Simulation summary

compound  case  theory  remark  result
gaseous ScBr  -  ωB97M(2)//PBE0-D3(BJ)  a ground state's spin is unsure  ΔEST (ET − ES) -6.5 kJ mol⁻¹
gaseous RhHBr2  -  ωB97M-V//PBE0-D3(BJ)  a ground state's spin is unsure  ΔEST (ET − ES) 1.5 kJ mol⁻¹
gaseous Ni(thd)2  thd: 2,2,6,6-tetramethyl-3,5-heptanedionato  PBE0-D3(BJ)  a ground state's spin is unsure  ΔEST (ET − ES) 6.1 kJ mol⁻¹
gaseous Co(C2H5)I(CO)2(NO)  -  PW6B95-D3(BJ)//ωB97X-D3(BJ)  spin-contaminated  ΔEST (triplet minus singlet) 33.1 kJ mol⁻¹
gaseous Mo(NH2)4  -  ωB97M-V//PBE0-D3(BJ)  -  ΔEST (ET − ES) 32.0 kJ mol⁻¹
gaseous ZrMe2  -  r2SCAN-D4//PBE0-D3(BJ)  a ground state's spin is unsure  ΔEST (ET − ES) -7.7 kJ mol⁻¹
gaseous TaEt3  -  ωB97M-V//PBE0-D3(BJ)  a ground state's spin is unsure  ΔEST (ET − ES) 4.6 kJ mol⁻¹
gaseous Os(PF3)3  -  PBE0-D3(BJ)  a ground state's spin is unsure  ΔEST (ET − ES) 14.0 kJ mol⁻¹
gaseous Rh(CH3O)Cl2  -  r2SCAN-D4//ωB97X-D3(BJ)  -  ΔEST (triplet minus singlet) -1.5 kJ mol⁻¹
gaseous Mo(OMe)4  -  ωB97M(2)//PBE0-D3(BJ)  a ground state's spin is unsure  ΔEST (ET − ES) 14.1 kJ mol⁻¹
gaseous HfMe2  -  PBE0-D3(BJ)  -  ΔEST (ET − ES) 27.8 kJ mol⁻¹
gaseous [V(NH2)4]2  -  ωB97M-V//PBE0-D3(BJ)  spin-contaminated; a ground state's spin is unsure  ΔEST (ET − ES) 0.4 kJ mol⁻¹
gaseous Mo(CH2CHCH2)Cp(CO)  -  r2SCAN-D4//ωB97X-D3(BJ)  -  ΔEST (triplet minus singlet) 9.8 kJ mol⁻¹
gaseous [V(nPr)4]2  -  PBE0-D3(BJ)  a ground state's spin is unsure  ΔEST (ET − ES) 0.0 kJ mol⁻¹
gaseous As(NMe2)  -  ωB97M(2)//PBE0-D3(BJ)  a ground state's spin is unsure  ΔEST (ET − ES) 3.3 kJ mol⁻¹
gaseous [WMe5]2  -  r2SCAN-D4//PBE0-D3(BJ)  -  ΔEST (ET − ES) 18.7 kJ mol⁻¹